First-principles data

Y2GaSi2 (P4/mbm), neutral H interstitial, 30-atom cell, from the pure elements; GGA-PBEsol; formation enthalpy 0.12 eV
SiBiTe3, neutral Te-on-Bi antisite in a sheet, 30-atom cell, from the pure elements; optB86b-vdW (remark: doubtful: it includes the strain energy of another functional's geometry); formation enthalpy 1.62 eV
CaRh$_2$B$_2$ (Fddd, No. 70), Ca$_{\mathrm{Rh}}$ (q = 0), 30-atom cell, chemical potentials of the pure elements; PET-OMAD-S (machine-learned potential); formation enthalpy 4.08 eV
TaMnPt2 (P4/mmm), neutral Pt-on-Ta antisite, 32-atom cell, from the pure elements; r²SCAN; formation enthalpy 0.06 eV
Ga3AlN4 (Fmm2), neutral O interstitial, 32-atom cell, from the pure elements; HSE; formation enthalpy 1.79 eV
ordered Ta$_{0.25}$Nb$_{0.75}$As$_{0.125}$P$_{0.875}$ (Pm, No. 6), Va$_{\mathrm{P}}$ (q = 0) (site 1 of 7), 32-atom cell, chemical potentials of the pure elements; OFR2 (remark: doubtful: it includes the strain energy of another functional's geometry); formation enthalpy 4.35 eV
Mn$_3$TeO$_8$ (C2/m, No. 12), Va$_{\mathrm{O}}$ (q = 0) (site 2 of 3), 36-atom cell, chemical potentials of the pure elements; HSE (remark: not the ground state; doubtful: it includes the strain energy of another functional's geometry); formation enthalpy 3.03 eV
Ca$_2$PdAu (P4/mmm, No. 123), H$_{\mathrm{i}}$ (q = 0), 32-atom cell, chemical potentials of the pure elements; TM (remark: doubtful: it includes the strain energy of another functional's geometry); formation enthalpy -0.38 eV
ordered Cd$_{0.75}$Zn$_{0.25}$S (Amm2, No. 38), Va$_{\mathrm{S}}$ (q = 0) (next to 2 Cd and 2 Zn), 32-atom cell, chemical potentials of the pure elements; r²SCAN+SOC (remark: doubtful: it includes the strain energy of another functional's geometry); formation enthalpy 3.33 eV
LaAuOS (Cmme), neutral O vacancy, 32-atom cell, from the pure elements; GGA-PBEsol; formation enthalpy 6.03 eV
Sr$_3$Zn$_8$Ga$_3$ (P$\bar{1}$, No. 2), Va$_{\mathrm{Zn}}$ (q = 0) (6-fold site), 28-atom cell, chemical potentials of the pure elements; GGA-PBEsol; formation enthalpy 0.79 eV
Fe2Pt3Ni3 (Pmmm), neutral H interstitial, 32-atom cell, from the pure elements; r²SCAN; formation enthalpy 0.55 eV
In3GaPSb3 (P1), neutral In interstitial, 32-atom cell, from the pure elements; r²SCAN (remark: doubtful); formation enthalpy 2.06 eV
ordered LaGa$_{0.8}$Al$_{0.2}$ (P4/mmm, No. 123), Ga$_{\mathrm{Al}}$ (q = 0), 40-atom cell, chemical potentials of the pure elements; r²SCAN; formation enthalpy -0.46 eV
ordered SrMgSi$_{0.5}$Ge$_{0.5}$ (P4mm, No. 99), Va$_{\mathrm{Si}}$ (q = 0), 24-atom cell, chemical potentials of the pure elements; r²SCAN; formation enthalpy 2.64 eV
LaCoNi (P-6m2), neutral Co-on-Ni antisite, 24-atom cell, from the pure elements; HSE (remark: doubtful: it includes the strain energy of another functional's geometry); formation enthalpy -4.90 eV